Simulation summary

Task: estimate the r2SCAN+rVV10 result for a surface Ru atom (bonded to 6 Al and 4 Ru, and to F of the adsorbate; level with the adsorbate-free surface's top heavy atom) beside reacted XeF2 (split into Xe (on Ru), F (on Al) and F (on Al and Ru)) on clean (110) surface of RuAl (at a coverage of 1.00/nm²) (remark: other products may be lower).
Answer: shortest Ru-Al bond distance 2.49 angstrom, maximum Ru–Al bond length 2.72 angstrom, shortest Ru-Ru bond distance 2.77 angstrom, maximum Ru–Ru bond length 3.19 angstrom and surface–adsorbate Ru–F bond length 2.41 angstrom